| crystal | space group | case | method | result |
|---|---|---|---|---|
| Sn3WO6 | R-3, no. 148 | carriers: electrons | HSE06 with spin-orbit coupling where it matters, at 300 K | conduction-band DOS effective mass from HSE06 1.78 m_e |
| Er2CuGe4O12(010) surface | P-1, no. 2 | - | DFT-r2SCAN | E_surf 0.84 J/m^2 |
| olivine MgNiSiO4 | - | - | r2SCAN+U | shear modulus of elasticity 79 GPa; Young's modulus 201 GPa |
| GeSi15F64 | P-43m | (100) surface | r2SCAN+rVV10 | E_surf 0.12 J/m^2 |